Simulation summary

crystal & space group & system & theory & remark & ω_max(Γ) [cm⁻¹] \\
\hline
ScY₂AlO₆ & R3 & - & SevenNet-l3i5 (machine-learned potential) & without LO-TO splitting & 614 \\
Cs₂HF & R3̄m & uniaxial strain ∥ [0001]: +1.2% & PET-OMAD-S+D3(BJ) (machine-learned potential) & without LO-TO splitting & 642 \\